Calculated properties

compound; space group; system; theory; average Bader charge of 2 Ga atoms 3.6 Å from the defect center [e]; average Bader charge of 2 N atoms 3.6 Å from the defect center [e]; average Bader charge of 3 Ga atoms 4.1 Å from the defect center [e]; Bader charge on a single Ga atom at 4.3 Å from the defect centre [e]; Bader charge on a single Ga atom at 4.7 Å from the defect centre [e]
wurtzite GaN; P63mc; B on Ga's site next to Cd on Ga's site, charge -1; r²SCAN; 1.61; -1.60; 1.60; 1.62; 1.60